DFT results

At the HSE06 + transition-state theory with a kT/h prefactor level, an O vacancy near the interface of nitrided SiO2 on the polar faces of 4H-SiC (0.4 Å into the amorphous SiO2 from interface 1, the Si face, (0001), of 4H-SiC against nitrided SiO2, total charge 0, reaction: Si-Si + NH3 → Si-NH2 + H-Si) (remark: one path at one site in one model; an end point may not be fully relaxed; may include a change elsewhere in the stack; more than one step, with one saddle converged; not checked against measurements) shows a log10(k_rev/s⁻¹) with zero-point energy correction at 125 °C of -3.2 and a log10(k_rev/s⁻¹) with zero-point energy correction at 400 °C of 3.6. At the DFT (r2SCAN) level, an O atom (bonded to 2 Ga and 1 Zn; 2.87 Å from the defect) at an O vacancy holding one H (charge -1; as H on metal; the missing O was bonded to 1 Ga and 3 Zn; nearest metals Ga at 1.8 Å, Zn at 2.1 Å, Zn at 2.2 Å, Zn at 2.8 Å and Zn at 3.2 Å) in amorphous oxide of Ga and Zn in the atomic ratio 1:2 (remark: such values missed their lab check; a learned potential made the glass; metals trap two of the electrons, and in HSE06 such forms are almost never as stable as charge +1) shows a C_Q(¹⁷O) of -4.16 MHz and a quadrupolar asymmetry of 0.61.